First-principles data

Formula & Symmetry & System & measured & Method & Remark & Result \\
\hline
samarium trihydride (SmH$_{3}$) & P$\bar{3}$c1 & - & - & r2SCAN + spin-orbit coupling & The undoped crystal's own electrons and holes change the coefficient by 10 μV/K or more up to 10¹⁸ per cm³ at 300 K, up to 10¹⁹ at 600 K and up to 10¹⁹ at 900 K, and the second set's often at heavier doping and lower temperature too. Those values hang on the gap, and on giving electrons and holes the same relaxation time. r2SCAN usually makes a gap too narrow. In the DFT code and without spin-orbit coupling, HSE06 gives these bands a gap of 0.43 eV & intrinsic Seebeck coefficient at room temperature 45 μV K⁻¹; intrinsic Seebeck coefficient at 600 K 31 μV K⁻¹; intrinsic Seebeck coefficient at 900 K 24 μV K⁻¹ \\
LiYbSb & Pnma & - & - & r2SCAN + spin-orbit coupling & The undoped crystal's own electrons and holes change the coefficient by 10 μV/K or more up to 10²¹ per cm³ at 300 K, up to 10²¹ at 600 K and up to 10²¹ at 900 K, and the second set's often at heavier doping and lower temperature too. Those values, of which some even have their sign reversed, hang on the overlap, and on giving electrons and holes the same relaxation time. r2SCAN can close a real gap; The holes are so heavy that they may hop rather than move in bands, which the calculation assumes & conductivity-to-relaxation-time ratio (undoped, a direction, 300 K) 19 ×10¹⁸ per Ω m s; conductivity-to-relaxation-time ratio (undoped, a direction, 600 K) 36 ×10¹⁸ per Ω m s; conductivity-to-relaxation-time ratio (undoped, a direction, 900 K) 51 ×10¹⁸ per Ω m s; b-axis electrical conductivity per relaxation time σ/τ of the undoped material at room temperature 44 ×10¹⁸ per Ω m s; b-axis electrical conductivity per relaxation time σ/τ of the undoped material at 600 K 94 ×10¹⁸ per Ω m s; b-axis electrical conductivity per relaxation time σ/τ of the undoped material at 900 K 130 ×10¹⁸ per Ω m s \\
HfRh3Zn2 & P-3m1 & - & - & PBEsol + spin-orbit coupling & - & phonon energy ħω below which 50% of the resistivity ρ(77 K) arises 14 meV \\
double perovskite Ca₂CoWO₆ & - & - & - & r2SCAN+U & - & average on-site harmonic force constant for calcium 123 N/m; average on-site harmonic force constant for cobalt 166 N/m; average on-site harmonic force constant for tungsten 625 N/m; average on-site harmonic force constant for oxygen 208 N/m \\
Zn$_{4}$B$_{6}$O$_{12}$Se & I$\bar{4}$3m & - & - & r2SCAN & - & root-mean-square displacement of Zn along one axis at 0 K 0.040 angstrom; root-mean-square displacement of B along one axis at 0 K 0.048 angstrom; root-mean-square displacement of O along one axis at 0 K 0.050 angstrom; root-mean-square displacement of Se along one axis at 0 K 0.039 angstrom \\
NaLa$_{2}$(CO$_{3}$)$_{3}$F & P$\bar{6}$m2 & - & - & r2SCAN & - & atomic volume 12.2 Å³ per atom \\
YAgTeS & R$\bar{3}$m & - & - & r2SCAN+rVV10 & - & S c-axis RMS displacement at 298 K 0.094 angstrom; r.m.s. amplitude of thermal vibration of S transverse to the c-axis at T = 298 K 0.100 angstrom \\
Ba$_{6}$N$_{2}$Te$_{3}$ & R$\bar{3}$c & - & - & r2SCAN+rVV10 & - & average on-site harmonic force constant for barium 66 N/m; average on-site harmonic force constant for nitrogen 71 N/m; average on-site harmonic force constant for tellurium 53 N/m \\
orthorhombic perovskite NdRhO$_{3}$ & - & - & - & r2SCAN & - & first moment of the normalized neodymium partial phonon density of states 140 1/cm; first moment of the normalized rhodium partial phonon density of states 237 1/cm; first moment of the normalized oxygen partial phonon density of states 428 1/cm \\
Ba$_{2}$ZnSe$_{2}$F$_{2}$ & P$\bar{4}$m2 & - & - & r2SCAN & - & vibrational contribution to the free energy at 50 K 27 meV/atom; vibrational contribution to the free energy at 100 K 22 meV/atom; vibrational contribution to the free energy at 200 K 1 meV/atom; vibrational contribution to the free energy at 298 K -32 meV/atom; vibrational contribution to the free energy at 600 K -177 meV/atom; vibrational contribution to the free energy at 1000 K -428 meV/atom \\
BiZn$_{2}$ScO$_{6}$ & R3 & 300 K & - & r2SCAN & - & third- to second-order force ratio F$_{3}$/F$_{2}$ in percent at classical thermal displacements 17; four-phonon percentage of the total scattering rate of heat-carrying phonons 16; 100 × κ$_{C}$/(κ$_{P}$ + κ$_{C}$) 11 \\
BiAlO$_{3}$ & R3m & - & BiAlO3 (rhombohedral, R3c): static permittivity = 94.2 (ceramic, 298 K) & r2SCAN & - & total (electronic + ionic) dielectric constant 36.2 \\
Zn2TaN3 & Cmc21 & electrons & - & r2SCAN + spin-orbit coupling & - & Seebeck coefficient (1e+18 cm⁻³ doping, 600 K) -577 μV K⁻¹; Seebeck coefficient (1e+19 cm⁻³ doping, 600 K) -380 μV K⁻¹; Seebeck coefficient (1e+20 cm⁻³ doping, 600 K) -196 μV K⁻¹; Seebeck coefficient (1e+21 cm⁻³ doping, 600 K) -90 μV K⁻¹ \\
hexagonal lanthanum oxide & - & hole transport & - & r2SCAN + spin-orbit coupling & - & Seebeck coefficient (1e+18 cm⁻³ doping, 600 K) 835 μV K⁻¹; Seebeck coefficient (1e+19 cm⁻³ doping, 600 K) 637 μV K⁻¹; Seebeck coefficient (1e+20 cm⁻³ doping, 600 K) 439 μV K⁻¹; Seebeck coefficient (1e+21 cm⁻³ doping, 600 K) 243 μV K⁻¹ \\
ordered Ba$_{2}$FeW$_{0.5}$Mo$_{0.5}$O$_{6}$ & C2 & - & - & r2SCAN+U & - & highest lattice vibrational frequency 805 1/cm; DOS-weighted average phonon frequency ω$_{av}$ 301 1/cm; Debye temperature Θ$_{D}$ based on the mean phonon frequency ⟨ω⟩ 577 K; maximum phonon gap width Δω$_{max}$ 60 1/cm; zero-point energy 55.9 meV/atom; c$_{v}$ at 298 K 0.359 J/(g K) \\
alpha-cristobalite silica & P4$_{1}$2$_{1}$2 & - & - & r2SCAN & - & constant-volume temperature coefficient of the bandgap at room temperature -0.82 meV/K; explicit (electron-phonon) part of the zero-point shift of E$_{g}$ -643 meV; vibrational correction to the static bandgap at room temperature without lattice expansion -792 meV \\